First-principles data

When gamma-Si3N4 (space group Fd-3m) is calculated with LDA (remark: doubtful), the hole effective mass m_h* harmonically averaged over directions is 0.760 m₀.

When the (0 0 1) surface of TiNiCu2 (space group P4/nmm, no. 129) (film thickness 10.4 Å) is calculated with TM, the electron work function is 4.77 eV.

We ran r²SCAN on the P_Al (q = 0) defect in InGaAlP3 (space group Cc, no. 9) (36-atom cell, chemical potentials of the pure elements) and found that its formation energy E_f is 3.53 eV.

We ran MACE-MPA-0+D3(BJ) (machine-learned potential) on Sn2ZnO3 (space group Pmmn, no. 59) and found that its polycrystalline shear modulus in the Voigt-Reuss-Hill approximation is 15.40 GPa, its Young's modulus E in the Hill approximation is 40.48 GPa and its Poisson's ratio (Voigt–Reuss–Hill average) is 0.314.

When the V_Al (q = 0) defect in Ni2ZnAl2 (space group P-3m1, no. 164) (cell size N_atoms = 30) is calculated with r²SCAN, the average outward relaxation of the first-neighbor shell around the defect is -0.015 Å and the maximum atomic displacement in the host lattice is 0.075 Å.

When Ba2ZnAl (space group R3m, no. 160) is calculated with PET-MAD-S 1.6 (machine-learned potential) (remark: without LO-TO splitting), the maximum zone-center phonon frequency (no LO-TO splitting) is 205 cm⁻¹.

When the V_Hf (q = 0) defect in HfOsAs (space group P31m, no. 157) (27-atom cell, chemical potentials of the pure elements) is calculated with r²SCAN (remark: doubtful: it includes the strain energy of another functional's geometry), the formation energy E_f is 1.20 eV.

We ran PBEsol on the V_Ba (q = 0) defect in BaMg2Sb2 (space group I4/mmm, no. 139) (45-atom cell, chemical potentials of the pure elements) (remark: doubtful) and found that its formation energy E_f is 3.45 eV.

When Sn substituting for Ge in HfGe2SiO8 (space group C2/m) (1 in 4) is calculated with r²SCAN, the ΔE_sub is 0.15 eV.

When a neutral La vacancy (next to 3 As and 3 Sb) in La6Sb3As2Te (space group C2/m) (36-atom cell, from the pure elements) is calculated with PBEsol, the formation energy E_f is 5.18 eV.

When the Co_As defect in Sc4Sb2AsTe (space group P2/m, no. 10) (site fraction 1/4) is calculated with HSE06, the density of states within about 0.4 eV of the Fermi energy is 0.226 states/eV per atom.

When the K_Ba defect in cubic BaMoO3 (doped with 25% potassium) is calculated with PBEsol, the density of states within about 0.4 eV of the Fermi energy is 0.355 states/eV per atom.